First-principles data

Crystal, Case, Method, Remark, E_form from 0.5 perovskite-type CaTiO3 and 0.5 perovskite-type NaTaO3 [meV per formula unit]
perovskite CaTiO3 with 4 Na for Ca and 4 Ta for Ti in 8 formula units, "one quasi-random cell, stress-free", HSE06 on r2SCAN+rVV10 geometries, not checked against measurements; the perovskite cell's tilts and polarity may come from its cation order, 50.9